DFT results

At the GGA-PBEsol level, Ti2Nb5 in C2/m (on the lattice of Ti2Mo5) shows a computed band gap of 0.00 eV.